- Ge–O bond cleavage in Ge(OH)3-OGe(OH)3 (a cluster model of GeO2) by aqueous NH2OH attacking through its O atom, explicit solvation by 3 further H2O, 1 mol dm⁻³ etchant, by an associative mechanism: ωB97M-V/SMD//B3LYP-D4 (remark: this method missed its lab check) relative Gibbs energy of the post-reaction complex (25 °C, separated reactants as zero) 18.3 kJ mol⁻¹
- breaking of the silicon–oxygen bond of SiF3–OB(OH)2, a molecular model of borosilicate glass, by solvent water with the aid of H3PO4, explicit solvation by 3 further H2O, 1 mol dm⁻³ etchant, by an associative mechanism: r2SCAN-D4/SMD//B3LYP-D4 (remark: this method missed its lab check) relative Gibbs energy of the post-reaction complex (25 °C, separated reactants as zero) -2.9 kJ mol⁻¹
- Si–O bond-breaking step in the wet etching of SiO2 (modeled by the Si(OH)2F-OSi(OH)3 cluster) by CH3COOH(aq), explicit solvation by 3 further H2O, 1 mol dm⁻³ etchant, by an associative mechanism: LC-ωPBE-D3(BJ)/SMD//B3LYP-D4 (remark: this method missed its lab check) relative Gibbs energy of the post-reaction complex (25 °C, separated reactants as zero) 45.7 kJ mol⁻¹
- the aqueous cleavage of the Si-N bond of Si(NH2)3-N(CH3)2 (a cluster model of SiCN) by acid hydrolysis with H3O⁺, 3 further explicit waters, etchant at 1 mol/L, associative path: LC-ωPBE-D3(BJ)/SMD//B3LYP-D4 (remark: this method missed its lab check) relative Gibbs energy of the post-reaction complex (25 °C, separated reactants as zero) -152.6 kJ mol⁻¹
- aqueous Si(NHSiH3)(OSiH3)(OH)-NHSiH3 + HF + H3O⁺ reaction (Si–N cleavage, silicon oxynitride cluster model), 1 M pre-complexed etchant, +3 explicit H2O, associative route: ωB97M-V/C-PCM//B3LYP-D4 (remark: this method missed its lab check) relative Gibbs energy of the post-reaction complex (25 °C, separated reactants as zero) -80.5 kJ mol⁻¹
- Ti–N bond cleavage in Ti(OH)3-NH2 (a cluster model of an oxidized titanium nitride surface) by HCl in aqueous solution, 3 extra explicit H2O, [preassociated etchant] = 1 M, via initial coordination of the entering group to the metal: ωB97M-V/C-PCM//B3LYP-D4 (remark: this method missed its lab check; includes the metal's uptake of water; the metal may hold too few waters) relative Gibbs energy of the post-reaction complex (25 °C, separated reactants as zero) -59.5 kJ mol⁻¹
- Si–O bond-breaking reaction of water with Si(OSiH3)2F-OSiH3 (a cluster mimicking SiO2) promoted by F⁻(aq), explicit solvation by 3 further H2O, 1 mol dm⁻³ etchant, by an associative mechanism: r2SCAN-D4/SMD//B3LYP-D4 (remark: this method missed its lab check) relative Gibbs energy of the post-reaction complex (25 °C, separated reactants as zero) 20.1 kJ mol⁻¹
- aqueous GaCl2(H2O)-PH2 + H3PO4 reaction (Ga–P cleavage, GaP cluster model), 3 additional explicit waters, etchant concentration 1 mol/L, via initial coordination of the entering group to the metal: ωB97M-V/SMD//B3LYP-D4 (remark: this method missed its lab check; includes the metal's uptake of water; the metal may hold too few waters) relative Gibbs energy of the post-reaction complex (25 °C, separated reactants as zero) -18.1 kJ mol⁻¹
- aqueous cleavage of the Si-O bond of Si(OH)3-OCH3 (a cluster model of deposited SiO2) by water, microsolvated by 3 additional waters, in pure water, associative channel: LC-ωPBE-D3(BJ)/SMD//B3LYP-D4 (remark: this method missed its lab check) relative Gibbs energy of the post-reaction complex (25 °C, separated reactants as zero) 12.1 kJ mol⁻¹
- aqueous TaO(OH)2-OTaO(OH)2 + HF reaction (Ta–O cleavage, Ta2O5 cluster model), 3 additional explicit waters, etchant concentration 1 mol/L, via initial coordination of the entering group to the metal: LC-ωPBE-D3(BJ)/SMD//B3LYP-D4 (remark: this method missed its lab check; includes the metal's uptake of water; the metal may hold too few waters; forms with a further bridge, which can be much lower, were left out) relative Gibbs energy of the post-reaction complex (25 °C, separated reactants as zero) -85.3 kJ mol⁻¹
- aqueous cleavage of the In-O bond of In(OH)2(H2O)-OGa(OH)2(H2O) (a cluster model of an oxide of In, Ga, Zn or Sn, such as IGZO or ITO) by H2O2 (keeping its O-O bond), 3 additional explicit waters, etchant concentration 1 mol/L, via initial coordination of the entering group to the metal: ωB97M-V/SMD//B3LYP-D4 (remark: this method missed its lab check; includes the metal's uptake of water; the metal may hold too few waters; forms with a further bridge, which can be much lower, were left out) relative Gibbs energy of the post-reaction complex (25 °C, separated reactants as zero) -10.9 kJ mol⁻¹
- the aqueous cleavage of the Si-H bond of Si-H on the dimer of a nine-atom cage cut from Si(100) and capped with H (a cluster model of silicon) by F⁻, 3 further explicit waters, etchant at 1 mol/L, associative path: ωB97M-V/SMD//B3LYP-D4 (remark: this method missed its lab check) relative Gibbs energy of the post-reaction complex (25 °C, separated reactants as zero) -8.3 kJ mol⁻¹